a shorted capacitor of polar (Pca21) ZrO2 (001) between Ti-ended TiN(111) electrodes (8 cation planes thick, rock-salt TiN strained to fit the film, abrupt single-domain model, polarization counted from cubic fluorite, with 1/2 O removed for each outermost cation at its top interface, polarized toward the top interface) was studied in LDA on r2SCAN+rVV10 geometries (remark: not checked against measurements; includes any change in the interface's reconstruction), where its reduction energy of the stoichiometric interface (relative to O2 at 0 K, uncorrected) equals 5.64 eV per O removed.